DFT results

- ScPdAl₃ in Pnma, no. 62: r2SCAN perceptual lightness L* 77, a* value 2, CIE b* -2, C* value in CIELAB color space 3
- YTi₃Fe₈ in R3m, no. 160: r2SCAN Y magnetic moment -0.39 Bohr magnetons
- Ca₂Au₁₇ in R-3m, no. 166: r2SCAN worst-axis resistivity scaling figure of merit ρ0 × λ 27.1 ×10⁻¹⁶ Ω m²
- C₁₆H₁₂O₅ in P-1, no. 2: r2SCAN+rVV10 ΔHf -0.25 eV per atom
- AgRuO3 in R-3: r2SCAN minimum spin-wave velocity 11 km s⁻¹
- CaBi4Ti4O15 in Cmc21: r2SCAN 11 component of the elastic stiffness tensor in Voigt notation 134 GPa, 12 component of the elastic stiffness tensor in Voigt notation 78.9 GPa, 13 component of the elastic stiffness tensor in Voigt notation 52.3 GPa, 22 component of the elastic stiffness tensor in Voigt notation 223 GPa, 23 component of the elastic stiffness tensor in Voigt notation 25.9 GPa, 33 component of the elastic stiffness tensor in Voigt notation 175 GPa
- Cs3AgMg2Cl8 in P-3m1: HSE06 theoretical bandgap energy 5.21 eV
- Pd5Pt2Au2 in P-1: r2SCAN closest Pd–Pt contact distance 2.75 Å, closest Pd–Pd contact distance 2.77 Å, closest Pd–Au contact distance 2.80 Å
- Li₄CeO₄ in Cmcm, no. 63: r2SCAN closest Li–O contact distance 1.88 Å, closest Ce–O contact distance 2.13 Å
- C₁₃H₁₄FNO₆ in P-1, no. 2: r2SCAN+rVV10 n(N 2p) per atom summed over filled states 2.0, DOS-weighted average of E − E_VBM over occupied N 2p states -7.62 eV, n(F 2p) per atom summed over filled states 5.3, DOS-weighted average of E − E_VBM over occupied F 2p states -4.73 eV
- AgW₃O₉F in Cc, no. 9: r2SCAN closest W–O contact distance 1.72 Å, closest W–F contact distance 1.99 Å, closest Ag–O contact distance 2.13 Å
- La₃Al₄Ge₄ in C2/m, no. 12: r2SCAN g(EF) 0.31 per eV per atom
- Ti₂Ta in P6/mmm, no. 191: r2SCAN ΔHf 0.05 eV per atom
- Na₂Ni(C₅O₅)₂·6H₂O in P-1, no. 2: r2SCAN+U+rVV10 energy separation between the spin-up and spin-down valence band maxima 0.04 eV, E_CBM(opposite spin) − E_CBM 0.01 eV
- CrVO4-type TiPO4 in Cmcm: r2SCAN+U 44 component of the elastic stiffness tensor in Voigt notation 95.3 GPa, 55 component of the elastic stiffness tensor in Voigt notation 89.4 GPa, 66 component of the elastic stiffness tensor in Voigt notation 60.8 GPa
- Ru₂CrSn in Fm-3m, no. 225: r2SCAN ΔHf -0.14 eV per atom